First-principles data

With DFT (PBEsol), we obtain for the point defect Hf_Y in CaCu5-type YNi5 (1 of 6 replaced) (remark: doubtful) a net spin moment of the cell of 6.334 μB.
Calculations on the neutral point defect V_Si (site 1 of 2) in HfZrSi2O8 (I-4m2) (simulation box of 36 atoms) with DFT (PBE) yield a net spin moment of the cell of 4 μB and a largest spin moment on one atom of 0.767 μB.
With PBE+U, we obtain for the point defect Ta_Ti in tetragonal perovskite lead(II) titanate (25% Ta doping) (remark: doubtful) a net spin moment of the cell of 0.156 μB and a largest spin moment on one atom of 0.046 μB.
With DFT (PBE), we obtain for the neutral point defect V_Ti (site 1 of 2) in Ti5SiN8 (I-4) (simulation box of 28 atoms) (remark: doubtful: the moment doesn't fit the electron count, so bands are partly filled on this k-mesh) a net spin moment of the cell of 3.452 μB and a largest spin moment on one atom of 0.240 μB.
With PBE+D3(BJ), we obtain for a neutral Mo interstitial in WMoS4 (P-3m1) (48-atom cell) (remark: doubtful: the moment doesn't fit the electron count, so bands are partly filled on this k-mesh) a net spin moment of the cell of 0.875 μB and a largest spin moment on one atom of 0.219 μB.
Calculations on a neutral Cd vacancy in MgCdS2 (P3m1) (36-atom cell) with DFT (r2SCAN) yield a net spin moment of the cell of 2 μB and a largest spin moment on one atom of 0.276 μB.
Calculations on the point defect Pb_Ti in a sheet of titanous chloride (1 of 8 replaced) with AM05 yield a net spin moment of the cell of 6 μB and a largest spin moment on one atom of 0.873 μB.
With DFT (r2SCAN), we obtain for the point defect Cu_Hg in Cd2HgZnSe4 (P1) (1 of 4 replaced) (remark: doubtful: the moment doesn't fit the electron count, so bands are partly filled on this k-mesh) a net spin moment of the cell of 0.682 μB and a largest spin moment on one atom of 0.228 μB.